LiThCu4 in P63mc by r²SCAN => net magnetic moment 0.00 μB/atom
Ra3(AsO4)2 in P-3m1 by r²SCAN => formation energy -2.40 eV/atom
WCo6Pt in Amm2 by r²SCAN => volume 11.8 Å³/atom
Nb3AsS3(11-20) surface in P63/m by r2SCAN+rVV10 => surface energy 1.14 J/m2
Hf3Zr3Os4Tl3 in I4mm by r²SCAN (remark: the magnetic order is undecided) => net magnetic moment 0.00 μB/atom
La2(CO3)3 in R-3c by HSE => theoretical least direct gap 6.49 eV, density 3.79 g/cm³
HfMo7(130) surface in C2/m by r²SCAN => surface energy 3.01 J/m2
PaV26 in Im-3m by r²SCAN => formation energy -0.01 eV/atom
PbGeO4 in I41/a by r²SCAN => net magnetic moment 0.00 μB/atom
Ba40MoGeBi14O16 in I4/mmm by r2SCAN+rVV10 => shear modulus 15 GPa, Young's modulus 41 GPa
Ag11Hg6InGe6S24 in P1 by r2SCANh => net magnetic moment 0.00 μB/atom
Cu2MgSiS4 in I-42m by r2SCAN+rVV10 => formation energy -0.85 eV/atom
KTlYInSe4 in P2/m by r²SCAN => shear modulus 22 GPa, Young's modulus 57 GPa
LiGeSeS in P1 by r2SCAN+D4 => formation energy -0.78 eV/atom
Sc6Ni13Pt3Si7 in R3m by r²SCAN (remark: the magnetic order is undecided) => net magnetic moment 0.03 μB/atom
HfTi2O6 in Fddd by r²SCAN => shear modulus 56 GPa, Young's modulus 154 GPa
In2VO4(PO4) in Amm2 by evGW0 from r2SCAN => least direct gap by evGW0 5.86 eV
zircon-type scandium orthovanadate by r²SCAN => density 3.78 g/cm³, energy above competing phases -55 meV/atom, cohesive energy 6.47 eV/atom; vs measured: density = 3600 kg/m³
Sc2Mg3Si3(10-12) surface in P63/mcm by r²SCAN => surface energy 1.00 J/m2
LaPt3Au2 in R3m by r²SCAN => net magnetic moment 0.00 μB/atom
ordered Cs0.5K0.5Al3O2N2 in I-42d by HSE => theoretical band gap 5.12 eV
KAg2VS4 in I-42m, (001) surface by r²SCAN => surface energy 0.24 J/m2
Ti4Ga2C3 in P-3m1 by r²SCAN => formation energy -0.79 eV/atom
ZrRu2Si2 in Pbca, no spin by r²SCAN => density 7.83 g/cm³, cohesive energy 6.37 eV/atom, states at Fermi level 0.133 per eV per atom
Ra2N in P-3m1 by r2SCAN+D4 => density 6.70 g/cm³, energy above competing phases -48 meV/atom, states at Fermi level 0.52 per eV per atom
CaCuGe3 in Pm-3n by r²SCAN => net magnetic moment 0.00 μB/atom
Ca2SnO2 in P4/nmm by r2SCAN+rVV10 => net magnetic moment 0.00 μB/atom
Sc9ThN10 in P4/m by r²SCAN => density 5.31 g/cm³, energy above competing phases 66 meV/atom, cohesive energy 6.57 eV/atom, states at Fermi level 0.11 per eV per atom
Cu2Au5 in C2/c by r²SCAN => bulk modulus 150 GPa
rubidium tetraiodozincate (Rb2ZnI4) in P21/m, (011) facet by r²SCAN => ionization energy 5.96 eV
rock-salt TiC in Fm-3m by GGA-PBEsol => density 5.03 g/cm³, energy above competing phases -43 meV/atom, states at Fermi level 0.14 per eV per atom; vs measured: density = 4.93 g/cm³ (face-centred cubic, 298 K)
Li3Nb2VO6(310) surface in Cmcm by r²SCAN => surface energy 1.83 J/m2